First-principles data

1. Li2MnN2 (P-3m1, trigonal): DFT (PBEsol) theoretical width of the largest electronic gap close to E_F 0.247 eV, theoretical occupied-unoccupied gap 0.247 eV